Calculated properties

Q: What does PBEsol on r2SCAN geometries give for the N primary knock-on atom (PKA) in AlN [P6<sub>3</sub>mc, No. 186] (hexagonal wurtzite lattice, struck atom bound to 4 aluminum atoms, cell of 192 atoms at 0 K, a single 51.4 eV recoil in the [0.11 0.08 -0.19 -1] direction, 10° from heading straight for a bonded atom, initial line of flight missing the aluminum atom 1.9 Å ahead by 0.3 Å) (remark: not checked against measurements)?
A: The total formation energy of the relaxed residual defects is 8.78 eV.

Q: What does PBEsol on r2SCAN geometries give for the Si primary knock-on atom (PKA) in ordered Si<sub>0.5</sub>Ge<sub>0.5</sub> [F-43m, No. 216] (one 11.9 eV recoil event along [0.27 -0.77 1] in a 144-atom cell at 0 K, 4-fold coordinated by Ge, launched 48° from the vector to a bonded neighbour, initial line of flight passing 1.0 Å from the Si atom 3.8 Å ahead) (remark: not checked against measurements)?
A: The total formation energy of the relaxed residual defects is 5.49 eV.

Q: What does r2SCAN molecular dynamics give for the Si primary knock-on atom (PKA) in Si<sub>3</sub>N<sub>4</sub> (β-Si<sub>3</sub>N<sub>4</sub> structure, PKA coordinated by 4 N, 182-atom supercell, 0 K, recoil toward a bonded neighbor ~3° off that bond axis, 3° from the direction to a bonded atom, 90° from the c axis, impact parameter 0.1 Å with the N atom 1.7 Å ahead) (remark: not checked against measurements)?
A: The total formation energy of the relaxed defects left by a recoil of 22.6 eV is 9.28 eV and the total formation energy of the relaxed defects left by a recoil of 24.8 eV is 9.28 eV.

Q: What does r2SCAN give for the Ge primary knock-on atom (PKA) in Ge [Fd-3m, No. 227] (single 17.2 eV recoil event, 4 Ge nearest neighbours, 144-atom supercell at 0 K, initial velocity ~3° from [100] and 52° from the vector to one of those neighbours, aimed to miss the Ge atom 1.5 Å ahead by 1.9 Å) (remark: not checked against measurements)?
A: The total formation energy of the relaxed residual defects is 6.23 eV.

Q: What does r2SCAN give for the Al primary knock-on atom (PKA) in Al<sub>2</sub>O<sub>3</sub> (α-Al2O3 structure type, 6 coordinating O atoms, supercell of 190 atoms at 0 K, launched along [1 -0.12 -0.88 -0.05] with 81 eV of kinetic energy, 38° from the vector to a coordinating atom, Al atom 2.7 Å ahead lying 0.8 Å off the recoil line, individual trajectory) (remark: not checked against measurements)?
A: The total formation energy of the relaxed residual defects is 11.68 eV.

Task: estimate the HSE06 on r2SCAN geometries result for the C primary knock-on atom (PKA) in SiC [F-43m, No. 216] (one 27.1 eV recoil event along [0.75 0.4 1] in a 184-atom cell at 0 K, 4-fold coordinated by Si, launched 54° from the vector to a bonded neighbour, initial line of flight passing 1.0 Å from the C atom 2.9 Å ahead) (remark: not checked against measurements; run without spin, though a magnetic state lies lower).
Answer: total formation energy of the relaxed residual defects 11.54 eV

Q: What does HSE06 on r2SCAN geometries give for the C primary knock-on atom (PKA) in C [Fd-3m, No. 227] (E<sub>PKA</sub> = 46.9 eV, one run, T = 0 K, 184 atoms, CN = 4 (C), initial velocity along [0.69 1 -0.38], 54° off the PKA→bonded neighbor vector, impact parameter b = 0.8 Å to C 4.3 Å ahead) (remark: not checked against measurements; run without spin, though a magnetic state lies lower)?
A: The total formation energy of the relaxed residual defects is 19.66 eV.

Task: estimate the RPBE on r2SCAN geometries result for a recoiling O atom in MgO [Fm-3m] (bonded to 6 Mg, 184-atom cell at 0 K, kicked along [-0.73 -0.14 -1], 37° from pointing at a bonded neighbour, on a line that passes 0.6 Å from the O atom 2.9 Å ahead, one trajectory after a recoil of 27.1 eV) (remark: not checked against measurements).
Answer: total formation energy of the relaxed residual defects 9.83 eV

Task: estimate the r2SCAN molecular dynamics result for the O primary knock-on atom (PKA) in HfO<sub>2</sub> (monoclinic baddeleyite, a < b < c, β = 99°, PKA site CN = 4 (Hf), N = 192 atoms, T = 0 K, recoil angle ≈ 3° to [-100] and 43° to a bonded neighbor's direction, O atom 2.2 Å ahead at impact parameter 1.2 Å) (remark: not checked against measurements).
Answer: total formation energy of the relaxed defects left by a recoil of 20.6 eV 5.26 eV

Task: estimate the r2SCAN molecular dynamics result for a recoiling As atom in GaAs [F-43m] (bonded to 4 Ga, 144-atom cell at 0 K, kicked along [0.32 -0.48 1], 26° from pointing at a bonded neighbour, on a line that passes 1.1 Å from the Ga atom 2.2 Å ahead) (remark: not checked against measurements).
Answer: total formation energy of the relaxed defects left by a recoil of 17.2 eV 5.30 eV